a-IGZO (Ga:Zn:In = 47:29:24) / r²SCAN (remark: a learned potential made the glass) / static dielectric constant: 13.3
a-As-S-Ge (37 at.% S and 22 at.% Ge, balance As) / r²SCAN (remark: a learned potential made the glass) / static dielectric constant: 11.7
a-Ta-Ti-Zr-O (cation ratio Ta:Ti:Zr = 78:13:9) / r²SCAN (remark: a learned potential made the glass) / static dielectric constant: 20.0
a-(Sn₀.₇₅Hf₀.₂₅)O₂ / r²SCAN (remark: a learned potential made the glass) / static dielectric constant: 14.7
amorphous Al39Hf33Zr28 oxide / r²SCAN (remark: a learned potential made the glass) / static dielectric constant: 16.1
a-Hf₃₄.₄Sr₄.₇O₃₆N₂₅ / r²SCAN (remark: a learned potential made the glass) / static dielectric constant: 21.5
amorphous hafnium barium lanthanum aluminum oxide (Hf₀.₃₃Ba₀.₃₁La₀.₃Al₀.₀₆O₁.₅₁) / r²SCAN (remark: a learned potential made the glass) / static dielectric constant: 17.6
amorphous Y45Ta24Ti22Sc9 oxide / r²SCAN (remark: a learned potential made the glass) / static dielectric constant: 22.9
a-Te-Se-Ge (27 at.% Se and 19 at.% Ge, balance Te) / r²SCAN (remark: a learned potential made the glass) / static dielectric constant: 18.9
amorphous tantalum aluminum hafnium oxide (Ta₀.₄₂Al₀.₃₉Hf₀.₁₉O₂.₀₁₅) / r²SCAN (remark: a learned potential made the glass) / static dielectric constant: 13.5
amorphous silicon phosphorus titanium oxide (Si₀.₅P₀.₂₅Ti₀.₂₅O₂.₁₂₅) / r²SCAN (remark: a learned potential made the glass) / static dielectric constant: 6.37
amorphous aluminum silicon potassium boron oxide (Al₀.₂₈Si₀.₂₇K₀.₂₅B₀.₂O₁.₃₈₅) / r²SCAN (remark: a learned potential made the glass) / static dielectric constant: 5.77
amorphous aluminum hafnium silicon oxide (Al₀.₄₈Hf₀.₂₈Si₀.₂₄O₁.₇₆) / r²SCAN (remark: a learned potential made the glass) / static dielectric constant: 8.98
a-Si₂₆.₅Al₆.₈Y₆.₈O₃₂.₉N₂₇ / r²SCAN (remark: a learned potential made the glass) / static dielectric constant: 10.2
amorphous Ge48S52 / r²SCAN (remark: a learned potential made the glass) / static dielectric constant: 17.6
amorphous Hf46Mg36Zr18 oxide / r²SCAN (remark: a learned potential made the glass) / static dielectric constant: 18.8
amorphous Hf50La39Al11 oxynitride with 13% N / r²SCAN (remark: a learned potential made the glass) / static dielectric constant: 22.3
amorphous Zr84Hf10La6 oxynitride with 8% N / r²SCAN (remark: a learned potential made the glass) / static dielectric constant: 24.2
amorphous zinc aluminum germanium indium oxide (Zn₀.₅₂Al₀.₂₅Ge₀.₁₅In₀.₀₈O₁.₃₁₅) / r²SCAN (remark: a learned potential made the glass) / static dielectric constant: 11.3
a-Ge₃As₃Se₄ / r²SCAN (remark: a learned potential made the glass) / static dielectric constant: 14.0
amorphous Sn10Se90 / r²SCAN (remark: a learned potential made the glass) / static dielectric constant: 9.77
a-Al₃₁.₅Y₁₀.₃Sc₃.₁O₃₀.₃N₂₄.₈ / r²SCAN (remark: a learned potential made the glass) / static dielectric constant: 12.6
a-Hf-La-O (cation ratio Hf:La = 91:9) / r²SCAN (remark: a learned potential made the glass) / static dielectric constant: 20.2
amorphous indium gallium zinc tin oxide (In₀.₃₃Ga₀.₂₉Zn₀.₂₁Sn₀.₁₇O₁.₄₈) / r²SCAN (remark: a learned potential made the glass) / static dielectric constant: 13.9
amorphous tantalum hafnium lanthanum oxide (Ta₀.₃₉Hf₀.₃₄La₀.₂₇O₂.₀₆) / r²SCAN (remark: a learned potential made the glass) / static dielectric constant: 20.2
amorphous aluminum yttrium hafnium oxide (Al₀.₅₇Y₀.₂₂Hf₀.₂₁O₁.₆₀₅) / r²SCAN (remark: a learned potential made the glass) / static dielectric constant: 13.0
amorphous silicon boron aluminum oxide (Si₀.₇₃B₀.₁₉Al₀.₀₈O₁.₈₆₅) / r²SCAN (remark: a learned potential made the glass) / static dielectric constant: 3.89
a-Hf₂₇.₂Zr₆Si₂.₁O₅₃.₁N₁₁.₇ / r²SCAN (remark: a learned potential made the glass) / static dielectric constant: 19.8
amorphous zirconium strontium oxide (Zr₀.₇Sr₀.₃O₁.₇) / r²SCAN (remark: a learned potential made the glass) / static dielectric constant: 20.0
a-B-N (41 at.% N, balance B, density 3.486 g/cm³) / r²SCAN (remark: a learned potential made the glass) / static dielectric constant: 10.5
amorphous indium gallium zinc tin oxide (In₀.₆₆Ga₀.₁₂Zn₀.₁₂Sn₀.₁O₁.₄₉) / r²SCAN (remark: a learned potential made the glass) / static dielectric constant: 15.7
amorphous silicon boron sodium oxide (Si₀.₆B₀.₂₃Na₀.₁₇O₁.₆₃) / r²SCAN (remark: a learned potential made the glass) / static dielectric constant: 4.78